First-principles data

orthorhombic Ba3Sn2O7 (Cmmm, no. 65), biaxial ε∥ = -0.8%, (100) plane; HSE06; longest Ba–X distance (X = first-shell neighbor): 2.927 Å